Calculated properties

According to mBEEF, Hf3GeO in Cmcm (-2.4% uniaxial strain along [100]) (remark: doubtful: the k-mesh, or the interpolation on it, may be too coarse) has a density of states within about 0.2 eV of the Fermi energy of 0.289 states/eV per atom.

At the DFT-HSE06 level, NbTiS2Se2 in R3m (at 3 GPa) shows a density of states within about 0.2 eV of the Fermi energy of 0.340 states/eV per atom.